First-principles data

compound  space group  method  remark  result
anti-Ruddlesden–Popper Ca4As2O  -  r²SCAN + SOC  -  undoped thermopower at 900 K with ∇T along a -452 μV K⁻¹; intrinsic Seebeck coefficient along the c axis at 900 K 144 μV K⁻¹
trigonal AgTaTeO6  P-31c, No. 163  r²SCAN + SOC  The undoped crystal's own electrons and holes change the coefficient by 10 μV/K or more up to 10¹⁹ per cm³ at 900 K, and the second set's often at heavier doping and lower temperature too. Those values, of which some even have their sign reversed, hang on the gap, and on giving electrons and holes the same relaxation time. r2SCAN usually makes a gap too narrow. HSE06 gives these bands a gap of 2.26 eV  undoped thermopower at 600 K with ∇T along a -803 μV K⁻¹; undoped thermopower at 900 K with ∇T along a -582 μV K⁻¹; intrinsic Seebeck coefficient along the c axis at 600 K 915 μV K⁻¹; intrinsic Seebeck coefficient along the c axis at 900 K 709 μV K⁻¹